Calculated properties

YSc₂Sb in #63 was studied in r2SCAN+rVV10, where its elastic constant (C44) equals 38.4 GPa, its elastic constant (C55) equals 50.7 GPa and its elastic constant (C66) equals 49.4 GPa.
Within r2SCAN+U, FeCrF₆ in #148 is found to have a Curie temperature of 96 K, a mean field temperature of 137 K, a Curie Weiss temperature of -132 K, a magnon bandwidth of 24 meV, a spin wave stiffness of 140 meV Å² and an exchange stiffness of 1.2 pJ/m.